DFT results

At the DFT-r2SCAN level, CrZrB4 in P6/mmm, no. 191 shows a ρ of 5.71 g/cm³, an energy relative to competing phases of 53 meV/atom, an atomization energy per atom of 6.32 eV/atom and a DOS at EF of 0.21 per eV per atom.

At the DFT-r2SCAN level, BaPt in Pnma shows a ρ of 9.35 g/cm³, an energy relative to competing phases of 57 meV/atom, an atomization energy per atom of 4.70 eV/atom and a DOS at EF of 0.06 per eV per atom.